First-principles data

Within rev-vdW-DF2 on r²SCAN+rVV10 geometries, the reaction Si-H + H2O → Si-OH + H2 of one molecule with one Si-H bond in a-SiCN:H with 39 at.% H (modeled as Si₃₆N₂₂C₂₈H₅₄) (at one 1.49 Å bond picked as typical, with the attacked Si bonded to 1 H and 3 C, and the leaving H to 1 Si) (remark: not checked against measurements; the glass is a bond-switching model) is found to have an energy of the molecule beside the bond before it reacts (relative to the free gas and the empty glass) of -0.26 eV.